DFT results

GGA-PBEsol gives Ca3CePd4 (space group P4/mmm) an a-axis lattice constant of 3.480 Å, a lattice constant c of 14.04 Å, a density of 6.700 g cm⁻³, an average nearest-neighbour interatomic distance of 2.988 Å and a mean separation ⟨d⟩ between cerium and its 8 closest neighbors of 2.963 Å.